Computed values

At the r2SCAN meta-GGA level, MgZn2WO6 (R3) shows an elastic constant C11 of 282 GPa, an elastic constant C12 of 121 GPa, an elastic constant C13 of 91.7 GPa, an elastic constant C33 of 250 GPa, an elastic constant C44 of 69.9 GPa and an elastic constant C14 of 6.9 GPa.